DFT results

SrLa4Pd4 in I4/m was studied in r2SCAN meta-GGA, where its elastic shear modulus equals 15.6 GPa, its elastic modulus equals 41.6 GPa, its Poisson's ratio ν equals 0.34, its crystal density equals 6.32 g/cm^3, its bulk modulus B equals 41.9 GPa and its A^U equals 0.81.
PdCu5Si2 in Immm was studied in r2SCAN meta-GGA, where its interband part of Im ε(ω) at a photon energy of 0.5 eV equals 52, its interband part of Im ε(ω) at a photon energy of 0.75 eV equals 37, its interband part of Im ε(ω) at a photon energy of 1 eV equals 26, its interband part of Im ε(ω) at a photon energy of 1.25 eV equals 26, its interband part of Im ε(ω) at a photon energy of 1.5 eV equals 23 and its interband part of Im ε(ω) at a photon energy of 2 eV equals 13.